According to r2SCAN+rVV10, O2/GaN(0001), H on 3/4 of the outermost Ga atoms (coverage 0.95 per nm², intact) (remark: the slab has an unscreened polarization field; at best metastable, as a reacted form is lower in r2SCAN+rVV10) has a shortest bond from adsorbate O to surface Ga of 2.31 Å and a largest change in O-O bond length on adsorption of 0.006 Å.